First-principles data

* arsenopyrite-type RhP₂ [#14]: LDA onset of the high-absorption region (α ≥ 10/μm) 1.313 eV, reflectance (589 nm) 48.38 %, index of refraction at 589 nm 5.158, absorption index k at 589 nm 1.431, index of refraction at 193 nm 1.780, absorption index k at 193 nm 2.334
* monoclinic Ge₅Si [#4]: r²SCAN lattice parameter a 5.897 Å, b 7.013 Å, lattice parameter c 5.908 Å
* orthorhombic ordered Hg₀.₅Zn₀.₅S [#31], (010) slab, thickness t = 8.0 Å: LDA conduction band minimum below the vacuum level 4.68 eV
* monoclinic ordered ZrS₀.₅Se₀.₅Te [#6], sheet, 3-layer: LDA work function φ 5.10 eV
* trigonal ordered Mg₀.₅Hg₀.₂₅Zn₀.₂₅S [#156], (112̄0) slab, thickness t = 9.9 Å: SG4 conduction band minimum below the vacuum level 3.86 eV
* YSi₂, (10-11) film, thickness: approx. 8 Å: HISS (remark: doubtful) work function φ 4.10 eV
* tetragonal YScTe [#129], neutral scandium-on-yttrium antisite (Sc_Y), cell size N_atoms = 24: LDA N(E) within ~0.4 eV of EF 0.885 states/eV per atom
* cubic K₄MnCl₆ [#229]: HSE06 calculated largest energy gap near the Fermi level 4.642 eV, calculated highest occupied to lowest unoccupied eigenvalue gap 4.642 eV, highest spin moment of any atom 4.620 μB
* tetragonal CaAg₂Ge₂ [#139], (100) slab, thickness t = 8.6 Å: PBEsol (remark: doubtful) N(E) within ~0.2 eV of EF 0.477 states/eV per atom
* monoclinic InVO₄ [#12], substitutional mercury impurity at the indium site (Hg_In) (site 1 of 2), 1 in every 4 substituted: PBEsol total magnetization of the cell 1 μB, highest spin moment of any atom 0.136 μB
* cubic RhPtNiGa [#216], (110) slab, thickness t = 4.2 Å: r²SCAN magnetic moment 0.47 μ_B/atom
* zinc-blende GaN, substitutional platinum impurity at the gallium site (Pt_Ga), 1 in every 27 substituted: PBEsol total magnetization of the cell 3 μB, highest spin moment of any atom 1.039 μB